Calculated properties

## Ga4NiCo2Ir (R-3m)
r²SCAN+rVV10 results
remark: doubtful: it includes the strain energy of another functional's geometry
formation energy per atom: -0.32 eV atom⁻¹

## PtCo2Fe (P4mm), (110) surface plane, 7.4-Å-thick slab
GGA-PBEsol results
avg. NN distance rNN: 2.404 Å
slab thickness d between the centres of the outermost atoms: 5.692 Å
smallest interatomic separation: 2.301 Å

## ZnNiIrNb (I-4m2), Li(Ni) center, substituted fraction x = 1/8
MACE-MPA-0 (machine-learned potential) results
substitutional energy: 0.44 eV

## AlB2-type MgB2 (P6/mmm), (10-11) surface plane, 8.5-Å-thick slab
SevenNet-l3i5 (machine-learned potential) results
surface energy per unit area: 1.59 J/m2

## Fe4LuB (P6/mmm), V(Lu)[0] center (20-fold site), 36-atom supercell
PBEsol+DMFT results
largest persistent d-electron local moment in the paramagnet: 1.847 μ_B
largest equal-time local magnetic moment of any d shell: 2.404 μ_B

## ZrO2 (P42/nmc), Te substituting for Zr, 1 in 8
r²SCAN results
remark: doubtful: it includes the strain energy of another functional's geometry
substitutional energy: 9.00 eV

## Y2CrFe3Co2C2 (Fmmm)
GGA-PBEsol results
density of states within about 0.4 eV of the Fermi energy: 0.967 states/eV per atom
spin polarization near EF: -22.78 %
modulus of rigidity (Hill average): 86.75 GPa
Hill-averaged Young's modulus: 222.6 GPa
maximum phonon frequency at Γ (simulation cell): 630.2 cm^-1
highest spin magnetic moment among all atomic sites: 1.582 μ_B

## GaY3N (R-3m), Si(Ga) center, substituted fraction x = 1/7
r²SCAN+rVV10 results
density of states within about 0.4 eV of the Fermi energy: 0.385 states/eV per atom